1. GaN in P63mc, Ga-site Ca at a full basal ⟨a⟩ screw dislocation, Burgers vector 1/3⟨11-20⟩, line along ⟨11-20⟩, core structure: shuffle set, in the middle of a six-membered ring, one defect per 12.7 Å of line: r2SCAN (remark: this method missed its lab check in Si) binding energy to the dislocation (positive if they attract, Fermi level 0.16 eV above the valence band) 1.97 eV, binding energy to the dislocation (positive if they attract, Fermi level 2.15 eV above the valence band) 1.77 eV
2. β-Si3N4(0001) (6.0 OH/nm², 6.0 NH/nm²), C atom (bonded to 3 H and Ga; one of 3 alike) of intact adsorbed GaMe3, areal coverage of 0.67 per square nanometer: HSE06 ΔSCF on r²SCAN+rVV10 geometries (remark: not checked against measurements; the surface is metastable, as it has a lower form) core-level C 1s binding-energy shift (relative to C bonded to 3 H and Ga in gaseous GaMe3) -0.78 eV